Simulation summary

- Ia-3 Dy2O3(110) on Pm-3m SrTiO3(110): r²SCAN+rVV10 work per unit area to separate the interface into two free surfaces 1.37 J m⁻², shortest distance across the interface 2.17 Å, dipole-induced potential shift at the interface -0.56 eV
- TaSn2–GaN (0001) interface: r²SCAN with HSE06 band edges (remark: this method failed its lab check) n-type SBH 0.35 eV, p-type SBH 2.80 eV
- trigonal B2O3 (01-11) deposited on tetragonal Bi2O2Te (112): r²SCAN+rVV10 with HSE06 band edges VBO (film − the substrate) -5.06 eV
- amorphous Ta0.8Sc0.2O1.97N0.22/4H-SiC stack: r²SCAN with hybrid band edges (remark: a learned potential made the glass) valence-band offset ΔEv (barrier for holes from the semiconductor into the insulator) 1.542 eV
- TiCu2Al on ZnTe(001): r²SCAN with HSE06 band edges (remark: this method failed its lab check) n-type SBH 0.70 eV, p-type SBH 1.26 eV
- Sr0.5Ca0.5SnO3/La0.5Y0.5Ga0.5Sc0.5O3 heterojunction on a (001) La0.5Y0.5Ga0.5Sc0.5O3 substrate: a dielectric-dependent hybrid + SOC VBO (first layer − the second layer) -0.697 eV, calculated Eg(first layer) 4.944 eV, calculated Eg(second layer) 6.713 eV
- tetragonal Ba2SnO4 (001) deposited on cubic GaAs (100): r²SCAN+rVV10 work per unit area to separate the interface into two free surfaces 1.01 J m⁻², shortest distance across the interface 1.94 Å, dipole-induced potential shift at the interface -3.25 eV
- Zn (0001) on La2SiO5 (−101): r²SCAN+rVV10 with HSE06 band edges n-type SBH 2.47 eV